Relaxed structures from a DFT study of these cases:
- O on N's site with added H near the interface of pseudomorphic Al0.25Ga0.75N on GaN(0001)
- O on N's site near the interface of pseudomorphic Al0.25Ga0.75N on GaN(0001)

They can include metastable forms and reference structures, such as a clean host or a free molecule. Learned potentials proposed many of the starting structures, and made any amorphous part.

A periodic cell (Al20Ga140HN159O, charge +2), relaxed in r2SCAN:
321
Lattice="12.7344 0 0 0 11.0283 0 0 0 25.7721" pbc="T T T"
N 3.179 1.839 0.67
N 6.361 1.841 0.712
N 9.545 1.837 0.668
N 12.73 1.84 0.717
N 1.585 4.595 0.717
N 4.771 4.595 0.714
N 7.95 4.593 0.711
N 11.139 4.594 0.72
N 3.179 7.355 0.714
N 6.36 7.353 0.666
N 9.544 7.355 0.716
N 12.729 7.353 0.672
N 1.59 10.11 0.713
N 4.768 10.109 0.712
N 7.953 10.11 0.711
N 11.136 10.11 0.712
Ga 1.594 0.922 1.326
Ga 4.766 0.922 1.326
Ga 7.956 0.922 1.324
Ga 11.132 0.923 1.323
Ga 3.18 3.67 1.326
Ga 6.36 3.675 1.336
Ga 9.541 3.668 1.32
Ga 12.732 3.675 1.336
Ga 1.584 6.437 1.323
Ga 4.774 6.436 1.325
Ga 7.943 6.435 1.318
Ga 11.141 6.438 1.323
Ga 3.18 9.191 1.337
Ga 6.361 9.185 1.324
Ga 9.544 9.196 1.33
Ga 12.73 9.189 1.322
N 1.589 0.921 3.295
N 4.767 0.921 3.29
N 7.952 0.922 3.289
N 11.134 0.922 3.293
N 3.177 3.675 3.296
N 6.358 3.676 3.297
N 9.538 3.671 3.289
N 12.731 3.675 3.309
N 1.586 6.435 3.294
N 4.769 6.434 3.291
N 7.942 6.432 3.285
N 11.134 6.437 3.302
N 3.178 9.192 3.299
N 6.36 9.189 3.289
N 9.543 9.2 3.292
N 12.729 9.194 3.289
Ga 3.182 1.838 3.919
Ga 6.359 1.838 3.915
Ga 9.54 1.834 3.915
Ga 12.73 1.828 3.904
Ga 1.593 4.6 3.907
Ga 4.77 4.597 3.915
Ga 7.947 4.595 3.91
Ga 11.127 4.587 3.884
Ga 0.002 7.362 3.9
Ga 3.182 7.356 3.914
Ga 6.355 7.355 3.916
Ga 9.524 7.363 3.88
Ga 1.589 10.11 3.915
Ga 4.771 10.112 3.916
Ga 7.946 10.114 3.911
Ga 11.137 10.111 3.91
N 3.179 1.84 5.884
N 6.36 1.839 5.88
N 9.543 1.836 5.881
N 12.727 1.837 5.895
N 1.582 4.601 5.901
N 4.766 4.596 5.882
N 7.952 4.594 5.879
N 11.128 4.592 5.883
N 3.176 7.355 5.883
N 6.355 7.352 5.881
N 9.51 7.371 5.86
N 12.722 7.358 5.878
N 1.586 10.112 5.883
N 4.771 10.111 5.881
N 7.949 10.112 5.878
N 11.139 10.112 5.881
Ga 11.09 6.46 6.346
Ga 12.727 3.671 6.404
Ga 1.598 0.918 6.505
Ga 4.773 0.918 6.511
Ga 7.945 0.918 6.506
Ga 11.127 0.917 6.505
Ga 3.186 3.672 6.508
Ga 6.356 3.672 6.507
Ga 9.528 3.666 6.5
Ga 4.768 6.432 6.508
Ga 7.935 6.428 6.495
Ga 1.592 6.45 6.499
Ga 3.183 9.196 6.509
Ga 6.359 9.191 6.508
Ga 9.539 9.208 6.492
Ga 12.73 9.201 6.506
H 12.169 5.932 8.034
N 11.298 6.325 8.421
N 1.594 0.94 8.467
N 4.772 0.917 8.47
N 7.954 0.908 8.467
N 11.14 0.933 8.469
N 3.169 3.676 8.47
N 6.363 3.67 8.47
N 9.538 3.651 8.465
O 12.719 3.677 8.486
N 1.571 6.437 8.476
N 4.778 6.427 8.468
N 7.983 6.419 8.461
N 0.006 9.222 8.473
N 3.183 9.191 8.473
N 6.371 9.182 8.468
N 9.57 9.186 8.461
Ga 0.003 1.754 9.141
Ga 3.196 1.838 9.12
Ga 6.362 1.829 9.116
Ga 9.529 1.812 9.123
Ga 4.781 4.594 9.117
Ga 7.94 4.582 9.12
Ga 3.206 7.36 9.116
Ga 6.361 7.351 9.11
Ga 9.461 7.411 9.137
Ga 1.614 10.128 9.12
Ga 4.782 10.109 9.114
Ga 7.946 10.111 9.114
Ga 11.146 10.12 9.124
Ga 11.039 4.528 9.199
Ga 1.666 4.635 9.153
Ga 0.089 7.467 9.207
N 9.575 7.336 11.044
N 0.001 1.842 11.061
N 3.187 1.838 11.063
N 6.37 1.83 11.065
N 9.55 1.833 11.064
N 1.587 4.594 11.068
N 4.773 4.594 11.064
N 7.966 4.59 11.065
N 11.143 4.582 11.087
N 3.187 7.346 11.064
N 6.378 7.345 11.055
N 0.011 7.365 11.102
N 1.593 10.115 11.068
N 4.783 10.106 11.065
N 7.965 10.1 11.062
N 11.151 10.114 11.068
Ga 1.606 0.92 11.727
Ga 4.779 0.914 11.719
Ga 7.956 0.911 11.721
Ga 11.135 0.921 11.729
Ga 0.011 3.667 11.73
Ga 3.195 3.667 11.726
Ga 6.364 3.668 11.708
Ga 9.532 3.656 11.743
Ga 1.609 6.436 11.742
Ga 4.784 6.431 11.718
Ga 7.957 6.423 11.72
Ga 11.157 6.433 11.734
Ga 0.007 9.214 11.748
Ga 3.191 9.191 11.709
Ga 6.37 9.183 11.716
Ga 9.558 9.195 11.711
N 6.369 3.674 13.644
N 3.185 9.188 13.645
N 9.555 9.184 13.642
N 1.623 0.938 13.67
N 4.745 0.935 13.668
N 7.992 0.932 13.668
N 11.114 0.936 13.671
N 3.184 3.64 13.67
N 9.551 3.637 13.678
N 0.002 3.674 13.652
N 1.565 6.448 13.678
N 4.81 6.45 13.666
N 7.935 6.449 13.663
N 11.177 6.447 13.669
N 0.003 9.157 13.683
N 6.37 9.151 13.665
Ga 0.002 1.834 14.308
Al 3.187 1.837 14.286
Ga 6.368 1.835 14.298
Al 9.55 1.832 14.291
Ga 1.596 4.592 14.309
Ga 4.779 4.594 14.299
Ga 7.956 4.593 14.303
Ga 11.144 4.591 14.308
Al 0.004 7.352 14.292
Ga 3.192 7.353 14.303
Al 6.37 7.351 14.282
Ga 9.553 7.35 14.304
Ga 1.599 10.11 14.306
Ga 4.778 10.107 14.297
Ga 7.96 10.105 14.298
Ga 11.142 10.108 14.307
N 3.184 1.837 16.171
N 9.552 1.836 16.174
N 0.001 1.872 16.25
N 6.369 1.872 16.244
N 1.561 4.575 16.25
N 4.807 4.576 16.244
N 7.929 4.576 16.246
N 11.174 4.576 16.248
N 6.37 7.35 16.167
N 0.001 7.35 16.174
N 3.185 7.387 16.247
N 9.553 7.386 16.246
N 1.625 10.091 16.249
N 4.746 10.089 16.244
N 7.992 10.089 16.243
N 11.111 10.09 16.249
Ga 1.601 0.922 16.863
Ga 4.77 0.921 16.858
Ga 7.965 0.92 16.859
Ga 11.136 0.922 16.864
Al 0.001 3.675 16.859
Ga 3.186 3.667 16.861
Al 6.367 3.674 16.854
Ga 9.55 3.667 16.861
Ga 1.587 6.436 16.862
Ga 4.784 6.435 16.859
Ga 7.953 6.436 16.861
Ga 11.15 6.436 16.863
Ga 0.001 9.182 16.862
Al 3.186 9.189 16.855
Ga 6.368 9.18 16.857
Al 9.551 9.189 16.856
N -0.001 3.675 18.743
N 6.366 3.675 18.739
N 3.183 9.189 18.741
N 9.55 9.189 18.741
N 1.624 0.938 18.811
N 4.742 0.937 18.808
N 7.991 0.937 18.809
N 11.109 0.937 18.812
N 3.183 3.637 18.81
N 9.55 3.637 18.81
N 1.558 6.451 18.811
N 4.808 6.451 18.808
N 7.926 6.451 18.809
N 11.175 6.451 18.811
N -0.001 9.151 18.811
N 6.367 9.151 18.807
Ga 0 1.844 19.42
Al 3.184 1.837 19.417
Ga 6.366 1.844 19.417
Al 9.55 1.837 19.417
Ga 1.585 4.591 19.419
Ga 4.781 4.591 19.418
Ga 7.952 4.591 19.418
Ga 11.147 4.591 19.42
Al 0 7.351 19.418
Ga 3.184 7.358 19.418
Al 6.367 7.351 19.415
Ga 9.55 7.358 19.419
Ga 1.597 10.105 19.419
Ga 4.769 10.105 19.417
Ga 7.964 10.105 19.417
Ga 11.136 10.104 19.419
N 3.182 1.838 21.303
N 9.549 1.838 21.303
N 6.365 7.352 21.302
N 12.732 7.352 21.305
N 6.365 1.875 21.372
N 12.733 1.876 21.375
N 1.557 4.576 21.374
N 4.806 4.576 21.372
N 7.924 4.576 21.373
N 11.173 4.576 21.375
N 3.182 7.39 21.373
N 9.549 7.389 21.374
N 1.622 10.09 21.373
N 4.74 10.09 21.372
N 7.99 10.09 21.372
N 11.108 10.09 21.374
Ga 1.597 0.923 21.975
Ga 4.767 0.922 21.974
Ga 7.963 0.923 21.973
Ga 11.134 0.923 21.974
Ga 3.182 3.668 21.975
Al 6.364 3.675 21.974
Ga 9.548 3.668 21.975
Al 12.732 3.676 21.977
Ga 1.583 6.437 21.975
Ga 4.78 6.436 21.974
Ga 7.95 6.437 21.974
Ga 11.147 6.437 21.976
Al 3.182 9.19 21.975
Ga 6.364 9.182 21.973
Al 9.548 9.19 21.976
Ga 12.732 9.182 21.975
N 1.623 0.94 23.934
N 4.737 0.939 23.932
N 7.99 0.94 23.931
N 11.105 0.94 23.933
N 3.179 3.636 23.933
N 9.547 3.636 23.934
N 6.362 3.676 23.868
N 12.73 3.676 23.872
N 1.553 6.453 23.935
N 4.806 6.453 23.932
N 7.92 6.453 23.933
N 11.174 6.453 23.936
N 12.731 9.15 23.934
N 3.18 9.19 23.869
N 6.363 9.15 23.931
N 9.547 9.19 23.87
Al 3.18 1.838 24.537
Ga 6.363 1.842 24.526
Al 9.546 1.837 24.535
Ga 12.731 1.842 24.527
Ga 1.585 4.593 24.527
Ga 4.775 4.593 24.526
Ga 7.95 4.593 24.524
Ga 11.142 4.593 24.528
Ga 3.18 7.357 24.526
Al 6.362 7.353 24.535
Ga 9.546 7.356 24.526
Al 12.731 7.352 24.538
Ga 1.593 10.107 24.526
Ga 4.768 10.108 24.526
Ga 7.957 10.108 24.524
Ga 11.136 10.108 24.525

A periodic cell (Al20Ga140HN159O, charge +1, net moment 1 μB), relaxed in r2SCAN:
321
Lattice="12.7344 0 0 0 11.0283 0 0 0 25.7721" pbc="T T T"
N 3.184 1.832 0.654
N 6.367 1.84 0.704
N 9.546 1.838 0.659
N 12.731 1.834 0.701
N 1.588 4.596 0.727
N 4.782 4.591 0.696
N 7.955 4.596 0.704
N 11.136 4.591 0.698
N 0 7.352 0.677
N 3.181 7.354 0.724
N 6.371 7.356 0.653
N 9.543 7.358 0.698
N 1.592 10.115 0.696
N 4.779 10.111 0.698
N 7.958 10.109 0.705
N 11.132 10.111 0.699
Ga 1.596 0.925 1.32
Ga 4.774 0.922 1.322
Ga 7.961 0.921 1.326
Ga 11.129 0.922 1.321
Ga 3.198 3.66 1.302
Ga 6.37 3.674 1.336
Ga 9.542 3.667 1.323
Ga 12.718 3.667 1.316
Ga 1.585 6.438 1.33
Ga 4.795 6.43 1.303
Ga 7.951 6.436 1.322
Ga 11.129 6.431 1.301
Ga 3.185 9.208 1.315
Ga 6.368 9.185 1.324
Ga 9.545 9.191 1.335
Ga 12.729 9.203 1.302
N 1.593 0.923 3.285
N 4.78 0.921 3.282
N 7.959 0.919 3.285
N 11.131 0.921 3.284
N 3.207 3.655 3.263
N 6.369 3.675 3.292
N 9.544 3.673 3.285
N 12.71 3.658 3.278
N 4.804 6.423 3.261
N 7.955 6.431 3.283
N 11.114 6.425 3.262
N 3.188 9.221 3.269
N 6.367 9.186 3.285
N 9.547 9.189 3.293
N 12.727 9.22 3.261
N 1.589 6.436 3.372
Ga 1.597 4.51 3.824
Ga 3.265 7.399 3.831
Ga 12.652 7.401 3.834
Ga 3.193 1.824 3.922
Ga 6.37 1.838 3.921
Ga 9.542 1.838 3.924
Ga 12.724 1.818 3.911
Ga 4.784 4.592 3.915
Ga 7.956 4.596 3.921
Ga 11.125 4.594 3.907
Ga 6.38 7.354 3.925
Ga 9.532 7.354 3.921
Ga 1.59 10.116 3.915
Ga 4.788 10.121 3.921
Ga 7.955 10.111 3.922
Ga 11.128 10.119 3.92
N 1.592 4.556 5.836
Ga 1.591 6.444 5.803
N 3.222 7.375 5.823
N 12.693 7.378 5.825
N 3.184 1.838 5.881
N 6.365 1.838 5.88
N 9.547 1.838 5.882
N 12.732 1.837 5.89
N 4.77 4.597 5.877
N 7.957 4.596 5.881
N 11.14 4.599 5.885
N 6.364 7.35 5.883
N 9.549 7.35 5.881
N 1.589 10.107 5.877
N 4.773 10.109 5.88
N 7.956 10.108 5.88
N 11.142 10.11 5.881
Ga 12.723 3.674 6.434
Ga 1.598 0.917 6.515
Ga 4.78 0.917 6.52
Ga 7.954 0.916 6.52
Ga 11.13 0.916 6.516
Ga 3.198 3.669 6.515
Ga 6.367 3.673 6.518
Ga 9.538 3.671 6.515
Ga 4.781 6.427 6.521
Ga 7.956 6.432 6.52
Ga 11.133 6.436 6.516
Ga -0.001 9.203 6.521
Ga 3.183 9.2 6.519
Ga 6.366 9.19 6.521
Ga 9.545 9.191 6.518
H 1.584 6.424 7.723
N 1.591 0.922 8.474
N 4.775 0.918 8.475
N 7.959 0.92 8.476
N 11.14 0.928 8.473
O 0.006 3.679 8.479
N 3.171 3.67 8.473
N 6.362 3.675 8.476
N 9.559 3.674 8.473
N 4.767 6.432 8.476
N 7.959 6.429 8.475
N 11.152 6.431 8.473
N 3.182 9.186 8.477
N 6.366 9.188 8.476
N 9.55 9.191 8.477
N 12.732 9.188 8.477
N 1.581 6.427 8.732
Ga 3.193 1.825 9.127
Ga 6.367 1.835 9.122
Ga 9.54 1.835 9.125
Ga 12.731 1.756 9.148
Ga 4.781 4.596 9.127
Ga 7.949 4.595 9.121
Ga 6.371 7.353 9.119
Ga 9.535 7.358 9.122
Ga 1.593 10.101 9.129
Ga 4.783 10.113 9.122
Ga 7.954 10.111 9.121
Ga 11.132 10.108 9.123
Ga 1.651 4.558 9.21
Ga 11.075 4.632 9.151
Ga 3.242 7.386 9.184
Ga 12.675 7.391 9.188
N 3.183 1.837 11.072
N 6.365 1.835 11.074
N 9.547 1.838 11.071
N 12.731 1.84 11.072
N 1.588 4.581 11.116
N 4.767 4.596 11.078
N 7.96 4.595 11.073
N 11.144 4.595 11.075
N 6.364 7.349 11.069
N 9.55 7.347 11.073
N 3.189 7.354 11.113
N 12.721 7.36 11.112
N 1.587 10.111 11.079
N 4.775 10.109 11.075
N 7.954 10.109 11.073
N 11.143 10.113 11.074
Ga 1.598 0.919 11.73
Ga 4.777 0.917 11.724
Ga 7.955 0.917 11.721
Ga 11.129 0.918 11.728
Ga 3.196 3.662 11.748
Ga 6.366 3.673 11.71
Ga 9.54 3.669 11.727
Ga 12.723 3.669 11.736
Ga 1.587 6.441 11.747
Ga 4.785 6.43 11.74
Ga 7.954 6.433 11.722
Ga 11.132 6.438 11.746
Ga 3.185 9.2 11.73
Ga 6.365 9.186 11.721
Ga 9.546 9.19 11.711
Ga 12.729 9.202 11.743
N 1.62 0.938 13.68
N 4.742 0.936 13.678
N 7.988 0.936 13.675
N 11.11 0.937 13.678
N 3.184 3.638 13.691
N 9.549 3.64 13.677
N 6.365 3.676 13.652
N 12.728 3.674 13.665
N 1.558 6.45 13.691
N 4.807 6.449 13.688
N 11.169 6.448 13.69
N 7.926 6.451 13.676
N 3.181 9.193 13.666
N 6.365 9.153 13.676
N 9.549 9.189 13.652
N 12.732 9.158 13.69
Al 3.184 1.835 14.293
Ga 6.366 1.838 14.298
Al 9.547 1.837 14.287
Ga 12.731 1.835 14.307
Ga 1.59 4.593 14.309
Ga 4.778 4.594 14.308
Ga 7.955 4.595 14.299
Ga 11.136 4.593 14.31
Ga 3.185 7.354 14.307
Al 6.367 7.353 14.289
Ga 9.544 7.354 14.304
Al 12.73 7.353 14.295
Ga 1.59 10.111 14.31
Ga 4.776 10.11 14.303
Ga 7.957 10.108 14.297
Ga 11.136 10.109 14.305
N 3.181 1.837 16.18
N 9.549 1.838 16.175
N 6.365 1.874 16.25
N 6.366 7.352 16.178
N 12.732 7.352 16.181
N 7.988 10.091 16.249
N 12.732 1.873 16.255
N 1.558 4.576 16.256
N 4.805 4.577 16.256
N 7.926 4.577 16.25
N 11.171 4.577 16.257
N 3.182 7.388 16.256
N 9.548 7.388 16.253
N 1.62 10.092 16.258
N 4.743 10.091 16.253
N 11.108 10.092 16.254
Ga 1.596 0.923 16.863
Ga 4.768 0.922 16.858
Ga 7.963 0.922 16.855
Ga 11.133 0.923 16.859
Ga 3.182 3.668 16.86
Al 6.365 3.675 16.854
Ga 9.547 3.668 16.859
Al 12.731 3.675 16.857
Ga 1.583 6.437 16.861
Ga 4.78 6.437 16.86
Ga 7.95 6.436 16.858
Ga 11.145 6.437 16.86
Al 3.182 9.19 16.856
Ga 6.366 9.183 16.857
Al 9.547 9.19 16.854
Ga 12.731 9.183 16.861
N 6.365 3.676 18.742
N 12.732 3.676 18.745
N 3.181 9.19 18.744
N 9.548 9.19 18.742
N 1.622 0.938 18.815
N 4.74 0.938 18.811
N 7.99 0.938 18.808
N 11.107 0.938 18.812
N 3.181 3.638 18.813
N 9.549 3.638 18.811
N 1.556 6.452 18.814
N 4.806 6.452 18.812
N 7.924 6.452 18.811
N 11.173 6.452 18.813
N 6.365 9.152 18.81
N 12.732 9.152 18.813
Al 3.182 1.838 19.413
Ga 6.366 1.844 19.412
Al 9.548 1.838 19.412
Ga 12.731 1.845 19.415
Ga 1.584 4.592 19.416
Ga 4.779 4.592 19.415
Ga 7.951 4.591 19.413
Ga 11.146 4.592 19.416
Ga 3.181 7.358 19.415
Al 6.365 7.352 19.412
Ga 9.548 7.359 19.414
Al 12.732 7.352 19.415
Ga 1.595 10.105 19.416
Ga 4.768 10.106 19.413
Ga 7.962 10.107 19.412
Ga 11.134 10.106 19.414
N 3.182 1.839 21.301
N 9.548 1.838 21.298
N 6.364 7.352 21.3
N 12.733 7.352 21.303
N 6.366 1.876 21.367
N 12.732 1.877 21.371
N 1.556 4.577 21.373
N 4.806 4.577 21.372
N 7.924 4.576 21.368
N 11.173 4.577 21.373
N 3.181 7.39 21.373
N 9.549 7.39 21.37
N 1.622 10.089 21.373
N 4.74 10.09 21.37
N 7.99 10.091 21.367
N 11.108 10.09 21.37
Ga 1.596 0.923 21.965
Ga 4.768 0.923 21.966
Ga 7.963 0.923 21.968
Ga 11.133 0.923 21.967
Ga 3.181 3.669 21.97
Al 6.366 3.675 21.968
Ga 9.547 3.668 21.967
Al 12.733 3.677 21.973
Ga 1.583 6.437 21.973
Ga 4.779 6.438 21.97
Ga 7.95 6.436 21.966
Ga 11.147 6.438 21.971
Al 3.182 9.189 21.971
Ga 6.366 9.184 21.966
Al 9.547 9.191 21.968
Ga 12.731 9.182 21.97
N 1.624 0.94 23.922
N 4.74 0.94 23.922
N 7.992 0.939 23.925
N 11.104 0.94 23.924
N 3.179 3.637 23.931
N 9.546 3.635 23.924
N 0 3.677 23.868
N 6.367 3.675 23.86
N 1.555 6.453 23.935
N 4.807 6.455 23.93
N 7.922 6.452 23.922
N 11.176 6.455 23.931
N 12.731 9.149 23.93
N 3.183 9.188 23.866
N 6.367 9.151 23.922
N 9.546 9.191 23.86
Al 3.183 1.835 24.526
Ga 6.367 1.842 24.521
Al 9.547 1.838 24.53
Ga 12.731 1.839 24.517
Ga 1.586 4.594 24.527
Ga 4.781 4.591 24.514
Ga 7.953 4.593 24.52
Ga 11.14 4.591 24.515
Ga 3.181 7.356 24.526
Al 6.368 7.355 24.526
Ga 9.544 7.359 24.516
Al 12.732 7.352 24.536
Ga 1.593 10.11 24.513
Ga 4.775 10.109 24.516
Ga 7.96 10.108 24.522
Ga 11.132 10.109 24.516

A periodic cell (Al20Ga140HN159O, charge +1, net moment 1 μB), relaxed in r2SCAN:
321
Lattice="12.7344 0 0 0 11.0283 0 0 0 25.7721" pbc="T T T"
N -0.001 1.84 0.715
N 3.183 1.837 0.668
N 6.366 1.84 0.713
N 9.549 1.837 0.668
N 1.59 4.595 0.715
N 4.777 4.595 0.712
N 7.955 4.595 0.712
N 11.142 4.595 0.715
N -0.001 7.354 0.668
N 3.184 7.356 0.712
N 6.366 7.353 0.668
N 9.548 7.356 0.712
N 1.593 10.11 0.713
N 4.773 10.108 0.713
N 7.959 10.108 0.713
N 11.139 10.11 0.714
Ga 1.596 0.923 1.333
Ga 4.77 0.921 1.332
Ga 7.962 0.921 1.332
Ga 11.136 0.923 1.333
Ga 3.186 3.669 1.326
Ga 6.366 3.676 1.343
Ga 9.546 3.669 1.326
Ga 12.733 3.676 1.34
Ga 1.587 6.439 1.327
Ga 4.78 6.437 1.332
Ga 7.952 6.437 1.332
Ga 11.145 6.439 1.327
Ga -0.001 9.188 1.329
Ga 3.183 9.191 1.344
Ga 6.366 9.184 1.332
Ga 9.549 9.191 1.344
N 1.591 0.923 3.297
N 4.773 0.919 3.292
N 7.959 0.919 3.292
N 11.14 0.923 3.297
N 3.189 3.672 3.288
N 6.366 3.676 3.299
N 9.543 3.672 3.288
N 12.733 3.678 3.304
N 1.59 6.438 3.29
N 4.776 6.435 3.293
N 7.956 6.435 3.293
N 11.142 6.438 3.29
N 3.182 9.192 3.301
N 6.366 9.188 3.292
N 9.55 9.192 3.301
N 12.733 9.194 3.289
Ga -0.001 1.836 3.92
Ga 3.187 1.837 3.925
Ga 6.366 1.837 3.924
Ga 9.545 1.837 3.925
Ga 1.602 4.598 3.897
Ga 4.777 4.597 3.922
Ga 7.955 4.597 3.922
Ga 11.13 4.598 3.897
Ga -0.001 7.359 3.915
Ga 3.185 7.354 3.923
Ga 6.366 7.353 3.928
Ga 9.547 7.354 3.923
Ga 1.591 10.111 3.924
Ga 4.777 10.109 3.924
Ga 7.955 10.109 3.924
Ga 11.141 10.111 3.924
N 3.187 1.835 5.886
N 6.366 1.837 5.884
N 9.545 1.835 5.886
N -0.001 1.853 5.905
N 1.619 4.587 5.869
N 4.778 4.596 5.884
N 7.954 4.596 5.884
N 11.113 4.587 5.868
N -0.001 7.373 5.87
N 3.182 7.353 5.886
N 6.366 7.351 5.887
N 9.55 7.353 5.886
N 1.591 10.117 5.886
N 4.776 10.107 5.884
N 7.957 10.107 5.884
N 11.141 10.117 5.886
Ga -0.001 3.701 6.422
Ga 1.598 0.922 6.516
Ga 4.779 0.914 6.518
Ga 7.953 0.914 6.518
Ga 11.134 0.922 6.516
Ga 3.201 3.667 6.51
Ga 6.366 3.674 6.516
Ga 9.531 3.667 6.51
Ga 1.59 6.441 6.507
Ga 4.775 6.434 6.518
Ga 7.957 6.434 6.518
Ga 11.142 6.441 6.507
Ga -0.001 9.203 6.516
Ga 3.184 9.193 6.516
Ga 6.366 9.189 6.519
Ga 9.548 9.193 6.516
H -0.001 5.459 7.353
N 1.592 0.925 8.476
N 4.774 0.919 8.475
N 7.958 0.919 8.475
N 11.14 0.925 8.476
O -0.001 3.632 8.525
N 3.172 3.67 8.471
N 6.366 3.672 8.476
N 9.56 3.67 8.471
N 1.597 6.437 8.489
N 4.774 6.43 8.476
N 7.958 6.43 8.475
N 11.136 6.437 8.489
N -0.001 9.193 8.476
N 3.183 9.193 8.476
N 6.366 9.189 8.476
N 9.548 9.193 8.476
Ga 3.191 1.831 9.122
Ga 6.366 1.834 9.118
Ga 9.541 1.831 9.122
Ga 1.661 4.63 9.149
Ga 4.781 4.597 9.117
Ga 7.951 4.596 9.117
Ga 11.072 4.63 9.149
Ga -0.001 7.367 9.129
Ga 3.203 7.364 9.124
Ga 6.366 7.353 9.115
Ga 9.53 7.364 9.124
Ga 1.595 10.102 9.119
Ga 4.78 10.111 9.118
Ga 7.952 10.111 9.118
Ga 11.137 10.102 9.119
Ga -0.001 1.746 9.152
N -0.001 1.835 11.073
N 3.183 1.837 11.067
N 6.366 1.834 11.07
N 9.55 1.837 11.067
N 1.587 4.592 11.068
N 4.77 4.595 11.068
N 7.963 4.595 11.068
N 11.145 4.592 11.068
N 3.183 7.349 11.074
N 9.549 7.349 11.074
N -0.001 7.353 11.071
N 6.366 7.35 11.065
N 1.588 10.111 11.07
N 4.777 10.109 11.07
N 7.956 10.109 11.07
N 11.144 10.111 11.07
Ga 1.601 0.915 11.725
Ga 4.776 0.917 11.718
Ga 7.956 0.917 11.718
Ga 11.131 0.915 11.725
Ga -0.001 3.672 11.714
Ga 3.19 3.668 11.723
Ga 6.366 3.674 11.704
Ga 9.542 3.668 11.723
Ga 1.59 6.441 11.723
Ga 4.778 6.433 11.718
Ga 7.954 6.433 11.718
Ga 11.142 6.441 11.723
Ga -0.001 9.193 11.721
Ga 3.185 9.191 11.708
Ga 6.366 9.187 11.716
Ga 9.547 9.191 11.708
N 6.366 3.676 13.646
N 12.733 3.675 13.647
N 3.182 9.19 13.648
N 9.55 9.19 13.648
N 1.621 0.937 13.673
N 4.743 0.936 13.671
N 7.989 0.937 13.671
N 11.111 0.936 13.673
N 3.181 3.64 13.671
N 9.551 3.64 13.671
N 1.559 6.449 13.671
N 4.805 6.45 13.671
N 7.927 6.45 13.671
N 11.172 6.449 13.671
N 6.366 9.153 13.67
N 12.733 9.154 13.672
Ga -0.001 1.836 14.299
Al 3.184 1.837 14.283
Ga 6.366 1.838 14.294
Al 9.548 1.837 14.283
Ga 1.591 4.594 14.298
Ga 4.776 4.595 14.295
Ga 7.956 4.595 14.295
Ga 11.141 4.594 14.298
Al -0.001 7.352 14.282
Ga 3.184 7.352 14.295
Al 6.366 7.352 14.28
Ga 9.548 7.352 14.295
Ga 1.591 10.107 14.297
Ga 4.775 10.108 14.294
Ga 7.957 10.108 14.294
Ga 11.14 10.107 14.297
N 3.182 1.838 16.171
N 9.55 1.838 16.171
N -0.001 1.874 16.247
N 6.366 1.873 16.245
N 1.559 4.576 16.246
N 4.805 4.576 16.245
N 7.927 4.576 16.245
N 11.173 4.577 16.246
N -0.001 7.351 16.171
N 3.182 7.387 16.245
N 6.366 7.351 16.17
N 9.55 7.387 16.245
N 1.621 10.091 16.247
N 4.743 10.091 16.245
N 7.989 10.091 16.245
N 11.111 10.091 16.247
Al 6.366 3.675 16.85
Ga 1.597 0.922 16.856
Ga 4.768 0.922 16.855
Ga 7.964 0.922 16.855
Ga 11.134 0.922 16.856
Ga 3.183 3.668 16.856
Ga 9.549 3.668 16.856
Al 12.733 3.676 16.852
Ga 1.584 6.437 16.856
Ga 4.781 6.436 16.854
Ga 7.951 6.436 16.854
Ga 11.148 6.437 16.856
Ga -0.001 9.182 16.856
Al 3.183 9.19 16.85
Ga 6.366 9.182 16.854
Al 9.549 9.19 16.85
N 6.366 3.676 18.738
N 12.733 3.676 18.74
N 3.182 9.19 18.738
N 9.549 9.19 18.738
N 1.623 0.938 18.808
N 4.741 0.938 18.807
N 7.991 0.938 18.807
N 11.108 0.938 18.808
N 3.182 3.638 18.808
N 9.55 3.638 18.808
N 1.557 6.452 18.808
N 4.807 6.452 18.807
N 7.925 6.452 18.807
N 11.175 6.452 18.808
N 6.366 9.152 18.807
N 12.733 9.152 18.808
Ga -0.001 1.844 19.415
Al 3.183 1.838 19.413
Ga 6.366 1.844 19.414
Al 9.549 1.838 19.413
Ga 1.585 4.591 19.415
Ga 4.78 4.592 19.414
Ga 7.952 4.591 19.414
Ga 11.147 4.592 19.415
Al -0.001 7.352 19.414
Ga 3.183 7.359 19.415
Al 6.366 7.352 19.412
Ga 9.55 7.359 19.415
Ga 1.597 10.105 19.415
Ga 4.769 10.105 19.414
Ga 7.963 10.106 19.414
Ga 11.135 10.105 19.415
N 3.183 1.838 21.301
N 9.55 1.838 21.301
N -0.001 7.352 21.302
N 6.366 7.352 21.3
N -0.001 1.876 21.371
N 6.366 1.876 21.37
N 1.558 4.576 21.372
N 4.807 4.576 21.37
N 7.925 4.576 21.37
N 11.174 4.576 21.372
N 3.182 7.39 21.371
N 9.55 7.39 21.371
N 1.623 10.091 21.371
N 4.741 10.09 21.37
N 7.991 10.09 21.37
N 11.108 10.09 21.371
Ga 1.597 0.923 21.974
Ga 4.768 0.923 21.973
Ga 7.964 0.923 21.973
Ga 11.135 0.923 21.974
Ga 3.183 3.668 21.974
Al 6.366 3.676 21.974
Ga 9.549 3.668 21.974
Al 12.733 3.676 21.975
Ga 1.584 6.437 21.974
Ga 4.781 6.437 21.973
Ga 7.951 6.437 21.973
Ga 11.148 6.437 21.974
Ga -0.001 9.183 21.974
Al 3.182 9.19 21.974
Ga 6.366 9.183 21.973
Al 9.549 9.19 21.974
N 1.625 0.94 23.931
N 4.739 0.939 23.93
N 7.992 0.939 23.93
N 11.107 0.94 23.931
N 3.182 3.636 23.932
N 9.549 3.636 23.932
N 6.366 3.676 23.867
N 12.733 3.676 23.869
N 1.556 6.454 23.932
N 4.809 6.454 23.93
N 7.923 6.454 23.93
N 11.176 6.454 23.932
N 3.182 9.191 23.867
N 6.366 9.15 23.93
N 9.549 9.191 23.867
N 12.733 9.151 23.931
Ga -0.001 1.842 24.53
Al 3.183 1.838 24.538
Ga 6.366 1.842 24.529
Al 9.549 1.838 24.538
Ga 1.587 4.593 24.529
Ga 4.779 4.594 24.528
Ga 7.953 4.594 24.528
Ga 11.145 4.593 24.529
Al -0.001 7.353 24.538
Ga 3.183 7.357 24.529
Al 6.366 7.353 24.539
Ga 9.549 7.357 24.529
Ga 1.595 10.108 24.529
Ga 4.771 10.107 24.529
Ga 7.961 10.107 24.529
Ga 11.137 10.108 24.529
